Within r2SCAN, the (110) surface of SrMn3O4 [P-43m] is found to have a γ_surf of 0.6 J/m^2.

Within r²SCAN+U, BiFe3O6 [Pna21] is found to have a formation energy from the elements of -1.6 eV atom⁻¹.